DFT results

| Compound | Space group | Case | experiment | Theory | Result |
|---|---|---|---|---|---|
| rhombohedral In4Al2P3As3 | R3 | - | - | DFT (PBEsol) | atomic volume 24.9 Å³ per atom |
| Ti2GaGe3 | - | (010) film, about 11 Å thick (on the ordered crystal's own axes), with Hf for the outermost Ti | - | HSE06 hybrid DFT | vacuum work function 4.59 eV |
| low-temperature CrI3 | - | - | saturation moment per atom 0.775 μB (BiI3 type) | rVV10 | magnetic moment per atom 0.75 Bohr magnetons per atom |
| tetragonal Ta2Co2Al | P4/mbm | - | - | TASK | electronic DOS in a window of about ±0.4 eV centered on the Fermi energy 0.527 states/eV per atom |